Task: estimate the DD-r²SCAN result for interstitial Rh in monoclinic HfO2 in P21/c (net spin 1 μB at charge +2 and 0 μB at charge +1) (remark: such barriers missed their lab check, and real ones can be far lower).
Answer: classical thermal barrier for electron capture from the 1D configuration-coordinate model, starting charge state +2 1.87 eV and electron capture barrier from Marcus theory (initial charge state +2) 2.12 eV

Q: What does HSE06 hybrid DFT give for Cu on Ga's site in beta-Ga2O3 in C2/m (on the Ga site with 6 O neighbours at a mean 2.00 Å, net spin 3 μB at charge +1 and 2 μB at charge 0) (remark: the host also self-traps holes; such barriers missed their lab check, and real ones can be far lower)?
A: The hole capture barrier E_b (classical, CCD, initial charge state q = 0) is 0.10 eV.